First-principles data

Crystal; Symmetry; Case; Functional; Remark; Result; experiment
tetragonal SrScAg₂; P4/mmm; -; PBEsol; -; room-temperature resistivity 23.6 uOhm cm; -
MnP-type NiSi; Pnma; -2% uniaxial strain along [100]; PBEsol; -; lowest zone-centre optic mode frequency (negative when imaginary) 153.3 1/cm; -
tetragonal YCuAu₂; I4/mmm; -; r2SCAN; -; "N(E) within ~0.2 eV of E_F 0.471 states/eV per atom; average v_F 7.628 10⁵ m/s; orientationally averaged unscreened plasma frequency 6.553 eV; in-plane Drude plasma frequency 6.543 eV; Drude ħω_p (c-axis component) 6.572 eV; ρ × λ (directional average) 9.716 10⁻¹⁶ Ω m²"; -
rhombohedral InAl₃P₂Sb₂; R3m; +1.5% (0001) biaxial strain, out-of-plane dimension fixed; HSE06; -; "avg. NN distance r_NN 2.501 Å; minimum distance from Al to its nearest neighbors 2.368 Å; maximum first-shell bond length around aluminum 2.671 Å"; -
tetragonal IrNi₂InC; P4/mmm; -; HSE06; -; "N(E) within ~0.4 eV of E_F 0.301 states/eV per atom; ω_max(Γ) of the simulation cell 876.8 1/cm"; -
tetragonal HfGaAl₂; P4/mmm; -; SG4; -; theoretical band gap 0.00 eV; -
monoclinic CaCdH₂O₂F₂; Pm; -; LDA; -; ΔH_f -2.31 eV per atom; -
trigonal Sc₂Cu₂GeSn; P3m1; -; LDA; -; volume per atom 16.7 Å³ per atom; -
tetragonal MoAu₃Zn₂; P4/mmm; -; PBEsol; -; "N(E) within ~0.2 eV of E_F 0.430 states/eV per atom; G_VRH 48.16 GPa; Young's modulus (Voigt–Reuss–Hill average) 132.1 GPa; single-crystal elastic constant C11 217.5 GPa; single-crystal elastic constant C12 152.9 GPa; single-crystal elastic constant C13 150.3 GPa"; -
monoclinic TiNi₂Pt₂; C2/m; -; SevenNet-l3i5 (machine-learned potential); -; compression modulus 213 GPa; -
FeAs2O; Pmc21; -; rVV10; -; volume per atom 19.4 Å³ per atom; -
trigonal Pb₆S₅Se; P3̄m1; -; LDA; -; volume per atom 24.9 Å³ per atom; -
Zn2Cd2SeS3; P1; -; SevenNet-0 (machine-learned potential); without LO-TO splitting; ω_max(Γ) 292 1/cm; -
4Hb-tantalum disulphide; -; ε_biax = -2.25% in the (112̄0) plane; HSE06+D3(BJ); -; theoretical band gap 0.00 eV; -
HfTaNi6; P-6m2; -; PET-OMat-S (machine-learned potential); without LO-TO splitting; ω_max(Γ) 260 1/cm; -
B1 hafnium(III) nitride; -; -; HSE06; without LO-TO splitting; ω_max(Γ) 508 1/cm; -
orthorhombic Sr₃CaSe₄; Cmmm; -; PET-OMat-S+D3(BJ) (machine-learned potential); -; compression modulus 45 GPa; -
orthorhombic SiC (carborundum); I2₁2₁2₁; ε_biax = +0.5% in the (001) plane; HSE06; -; theoretical band gap 0.17 eV; unstrained SiC (4H, P63mc): band gap = 3.26 eV (300 K)
rhombohedral Sr₂NBr (strontium nitride bromide); R3m; -; HSE06; -; theoretical band gap 2.74 eV; -
YScCTe; P-3m1; on the lattice of YScCSe; BEEF-vdW; -; N(E) within ~0.2 eV of E_F 0.173 states/eV per atom; -
rhombohedral CdCN₂ (cadmium carbodiimide); R3̄m; -; PBEsol; -; "κ_l,avg (300 K) 5.899 W/mK; average κ_L at room temperature (isotopically pure) 5.944 W/mK"; -
monoclinic InGa₂BP₄; Pm; -; WC; -; theoretical band gap 0.55 eV; -
hexagonal KNaS; P6₃/mmc; -; LDA; doubtful: it relaxed to a cell whose proportions differ from the given one's by over 8%; volume per atom 22.9 Å³ per atom; -
tetragonal NiCu₄; I4/m; -; HSE06; -; lowest zone-centre optic mode frequency (negative when imaginary) 154.7 1/cm; -